r2SCAN+rVV10 predicts that the reaction SiMe2(C2H4CF3)(NMe2) → SiMe2(C2H4CF3)* + NMe2* (SiMe2(C2H4CF3)(NMe2) = (dimethylamino)dimethyl(3,3,3-trifluoropropyl)silane) on bare TiN(100) (1.16 nm² cell) (remark: this method missed its lab check on barriers) has a reaction barrier from the adsorbed state of 1.21 eV and a saddle-point energy relative to the isolated reactants of -0.19 eV. r2SCAN+rVV10 predicts that the reaction O-H* + CoCp2 → O-Co(C5H5)* + CpH (CoCp2 = bis(cyclopentadienyl)cobalt) on disordered RuO2 layer on Ru(0001), with 3.8 OH per nm² (a model of ruthenium's native oxide) (1.57 nm² cell) (remark: this method missed its lab check on barriers; crowded by its periodic images; one patch of a glass that a learned potential made; the adsorbed molecule is an ion) has a reaction barrier from the adsorbed state of 2.27 eV. rev-vdW-DF2//r2SCAN+rVV10 gives the reaction MoCl5 → MoCl4* + Cl* at a full inhibitor layer of 3-hexyne (bound by hexyne → C6H9* + ½ H2; 3.2 per nm²) on clean c-TaN(100), distorted (lateral cell area: 1.54 nm²) (remark: not checked against measurements; from a constrained structure, not a true saddle; its electronic state is in doubt; the adsorbed precursor is ionized, so this holds only at about one per cell; the ideal slab's distortion is peculiar to this cell; the inhibitors move aside, over an unknown barrier; the top may be a constrained point on the way into the layer) a reaction barrier from the adsorbed state of 2.10 eV. rev-vdW-DF2//r2SCAN+rVV10 gives the reaction C8H11O2Si* + H* → C6H6 + C2H6O2Si* at a full inhibitor layer of trimethoxy(phenyl)silane (bound by SiPh(OMe)3 + H* → SiC8H11O2* + CH4O; 2.5 per nm²) on amorphous HfO$_{2}$ with 6.7×10¹⁴ OH/cm² (lateral cell area: 1.19 nm²) (remark: r2SCAN+rVV10 missed its lab check on layers' densities and losses; one patch of a glass that a learned potential made; other bonds change too) an activation barrier of 1.78 eV, a reaction energy to the adsorbed products of -0.36 eV, an E$_{rxn}$, separated final state of -0.11 eV and a desorption energy E$_{des}$ of the gas-phase product of 0.25 eV. rev-vdW-DF2//r2SCAN+rVV10 predicts that the reaction [C2H3O2]* + Ru(acac)2(CO)2 → [C2H3O2]Ru(acac)2(CO)* + CO (Ru(acac)2(CO)2 = bis(acetylacetonato)dicarbonylruthenium) at a full inhibitor layer of acetic acid (bound by AcOH + OH* → C2H3O2* + H2O; 0.7 per nm²) on amorphous SiO$_{2}$ with a methylated surface, used as a model of SiOCH, having 2.8 Si-CH$_{3}$ and 1.4 OH per square nanometer (lateral cell area: 1.45 nm²) (remark: not checked against measurements; crowded by its periodic images; one patch of a glass that a learned potential made; the slab may have a lower form) has a reaction barrier from the adsorbed state of 2.93 eV. HSE06-D3(BJ)//r2SCAN+rVV10 gives the reaction SnCl4 → SnCl3* + Cl* on Si(100)-(2×1):H with one H per dimer atom (lateral cell area: 1.18 nm²) (remark: r2SCAN+rVV10 missed its lab check on barriers; an approximate top, which may be no true saddle) a reaction barrier from the adsorbed state of 1.30 eV and a saddle-point energy relative to the isolated reactants of 0.73 eV. optB88-vdW//r2SCAN+rVV10 gives the reaction Mn(iPr-amd)2 → C16H33MnN4* + H* (by C-H scission; Mn(iPr-amd)2 = bis(N,N'-diisopropylacetamidinato)manganese) on clean Cu(111) (lateral cell area: 1.48 nm²) (remark: r2SCAN+rVV10 missed its lab check on barriers; crowded by its periodic images; the adsorbed molecule has a nearly broken bond) a reaction barrier from the adsorbed state of 1.12 eV. optB88-vdW//r2SCAN+rVV10 gives the reaction Si-H* + Hf(NMe2)4 → Si-NMe2* + HfH(NMe2)3 (Hf(NMe2)4 = tetrakis(dimethylamido)hafnium) on β-Si$_{3}$N$_{4}$(0001) with 6.0 Si-H/nm² and 6.0 NH/nm² (lateral cell area: 1.50 nm²) (remark: r2SCAN+rVV10 missed its lab check on barriers) a reaction barrier from the adsorbed state of 1.35 eV and a saddle-point energy relative to the isolated reactants of 0.39 eV.